Computed values

monoclinic hafnium oxide (space group P21/c, No. 14), In–vacancy complex (In_{Hf}–Va_{O}), charge -2, spin 1/2, on the O site with 3 Hf at a mean 2.08 Å, about C1 symmetry, nucleus: Hf with 7 O at 2.08 to 2.23 Å, 3.33 Å from the atom with the most spin
functional: HSE06
remark: hardly checked against measurements for such a metal; the orbital term is left out, and may be large; the isotropic part lacks core polarization
¹⁷⁷Hf A-tensor eigenvalue of smallest magnitude: -6.21 MHz
¹⁷⁷Hf principal hyperfine coupling constant (middle by magnitude): -15.3 MHz
¹⁷⁷Hf principal hyperfine coupling constant (largest in magnitude): -16.9 MHz